DFT results

Q: What does r2SCAN meta-GGA give for Ni substitution for Al at the coincidence-lattice interface between RhAl(110) and O-terminated α-quartz SiO$_2$(0001) (one solute atom per 1.25 nm², matched at 10:6 surface cells, rotated by 0°, SiO2 strained by 0.9% and -1.1%) (remark: not checked against measurements; an idealized interface, with no sites tried inside the SiO2; the partner has distorted; the conductor would break within itself first; the fracture surfaces are metastable; the bare oxygen-rich face may have a lower form)?
A: The E$_{seg}$^FS, substitutional solute from bulk RhAl to the RhAl fracture surface (negative = bound) is -0.58 eV.